Crystal, Case, Method, Remark, Lattice contribution to the thermal conductivity at 300 K with 1 × 10¹⁷ defects per cm³ [W m⁻¹ K⁻¹], Lattice component of the thermal conductivity at 300 K with 1 × 10¹⁸ defects per cm³ [W m⁻¹ K⁻¹], κ_lat(300 K) at a defect concentration of 1×10¹⁹ cm⁻³ [W m⁻¹ K⁻¹], Lattice thermal conductivity at 300 K for a defect concentration of 1 × 10²⁰ cm⁻³ [W m⁻¹ K⁻¹]
4H-silicon carbide, "V_Si, 4H phase, defect on the Si h site, charge state +2, without free-carrier scattering, orientationally averaged", PBEsol (partly with r²SCAN force constants) + T-matrix and Boltzmann transport, "the same calculation in r2SCAN missed its lab check on dopants that give free carriers; the defect's scattering is probably a little low; the change in the bonds probably reaches beyond the atoms calculated; from a small supercell, whose images affect the defect strongly; a lower structure may have been missed; this charge state may not be the stable one; sensitive to a small gap between the defect's levels", 423, 404, 297, 127